Computed values

PBEsol gives AuIn₂Sn₂ (Fmm2) a volume of 24 Å³/atom.